DFT results

Formula; Symmetry; System; Functional; Remark; Result
Ti-W compound TiW; Cmmm; (100) surface, 6.3-Å-thick slab; PBEsol; -; density of states within about 0.2 eV of the Fermi energy 1.702 states/eV per atom
Sc3Cd; P63/mmc; -; PBEsol; -; density of states within about 0.2 eV of the Fermi energy 1.503 states/eV per atom
(10-10) NiAs-type CrTe surface; P63/mmc; 3.6-Å-thick slab; PBEsol; -; "density of states within about 0.2 eV of the Fermi energy 0.362 states/eV per atom; spin polarization near EF 99.77 %; largest local spin magnetic moment μ_spin 4.379 μB"
(11-20) hcp Ni surface; P63/mmc; 5.0-Å-thick slab; PBE; doubtful; density of states within about 0.2 eV of the Fermi energy 1.976 states/eV per atom
Rh-Co compound RhCo; R-3m; (10-10) surface, 6.1-Å-thick slab; PBE; -; "density of states within about 0.2 eV of the Fermi energy 1.525 states/eV per atom; spin polarization near EF -38.19 %; largest local spin magnetic moment μ_spin 2.069 μB"
(11-20) Ir2Pd2GeSi surface; P3m1; 8.2-Å-thick slab; LDA; -; density of states within about 0.2 eV of the Fermi energy 0.663 states/eV per atom
(010) CoNiGeSi surface; Pmc21; 5.8-Å-thick slab; r²SCAN; -; density of states within about 0.2 eV of the Fermi energy 0.405 states/eV per atom
Hf3Si2 (hafnium silicide); P4/mbm; (100) surface, 3.5-Å-thick slab; r²SCAN; -; density of states within about 0.2 eV of the Fermi energy 1.078 states/eV per atom
Ti2NbN3 (titanium niobium nitride); I4/mmm; -; LDA (VWN); -; density of states within about 0.2 eV of the Fermi energy 0.421 states/eV per atom
LaOs2Si2 (lanthanum osmium silicide); I4/mmm; (100) surface, 8.4-Å-thick slab; PBEsol; -; density of states within about 0.2 eV of the Fermi energy 0.765 states/eV per atom
Mg-Au compound Mg5Au; R32; -; r²SCAN; -; density of states within about 0.2 eV of the Fermi energy 0.279 states/eV per atom
Nb-W compound NbW; Cmmm; -; r²SCAN; -; "density of states within about 0.2 eV of the Fermi energy 0.659 states/eV per atom; average Fermi velocity 7.135 10⁵ m/s"
Li4RhH4 (lithium rhodium hydride); I4/m; (001) surface, 4.0-Å-thick slab; r²SCAN; -; density of states within about 0.2 eV of the Fermi energy 0.234 states/eV per atom
Mg-W compound MgW; Cmmm; -; PBEsol; -; density of states within about 0.2 eV of the Fermi energy 0.588 states/eV per atom
tetragonal WSi2; I4/mmm; (001) surface, 11.7 Å film; LDA; -; density of states within about 0.2 eV of the Fermi energy 0.508 states/eV per atom
Pd-Au-Sn compound PdAuSn8; C222; (100) surface, 13.2-Å-thick slab; PBEsol; doubtful; density of states within about 0.2 eV of the Fermi energy 0.544 states/eV per atom
Ir-Cu-Al compound IrCuAl4; I422; (100) surface, 12.1-Å-thick slab; PBE; -; density of states within about 0.2 eV of the Fermi energy 0.406 states/eV per atom
(110) α-LiBi surface; -; 7.1-Å-thick slab; PBEsol; doubtful; density of states within about 0.2 eV of the Fermi energy 0.501 states/eV per atom
WMoB4; R3m; (11-20) surface, 6.0 Å film; PBEsol; -; density of states within about 0.2 eV of the Fermi energy 0.419 states/eV per atom
In; R-3m; -; RPBE; -; "density of states within about 0.2 eV of the Fermi energy 0.420 states/eV per atom; average Fermi velocity 14.67 10⁵ m/s"
Ni2GeSi; P21/m; -; WC; -; density of states within about 0.2 eV of the Fermi energy 0.319 states/eV per atom
HfZrSi2 (hafnium zirconium silicide); Pmn21; (100) surface, 5.6-Å-thick slab; PW91; -; density of states within about 0.2 eV of the Fermi energy 0.396 states/eV per atom
(111) Fe surface; Fm-3m; 3.9-Å-thick slab; LDA; doubtful; density of states within about 0.2 eV of the Fermi energy 1.863 states/eV per atom
Cu; Fm-3m; (111) surface, 8.3 Å film; PBE; -; density of states within about 0.2 eV of the Fermi energy 0.343 states/eV per atom